Calculated properties

At the DFT-r2SCAN level, interstitial H near the interface of SiO2 on the polar faces of 4H-SiC (model 3) (2.4 Å into the amorphous SiO2 from interface 2, the C face, (000-1), of 4H-SiC against SiO2, bonded to 1 O at charge +1, bonded to 1 O at charge -1) (remark: one site in one model; includes a wider rearrangement of the stack; its rebonding leaves an atom further out short of a bond; involves a charge that breaks a bond of the interface's own; the H stays a proton, with its electrons on the stack's own atoms; the same calculation in HSE06 missed its lab check) shows a 0/-1 CTL referenced to the 4H-SiC VBM of 1.58 eV.